{"compound": "tetragonal ordered Hf0.5Zr0.5C", "space_group": "P4/mmm", "method": "PBEsol", "lowest q = 0 optical phonon frequency ν_opt (minus sign if imaginary) [cm⁻¹]": 185.7}
{"compound": "monoclinic AlGaSc3N5", "space_group": "Cm", "method": "MACE-MPA-0 (machine-learned potential)", "lowest q = 0 optical phonon frequency ν_opt (minus sign if imaginary) [cm⁻¹]": 111.0}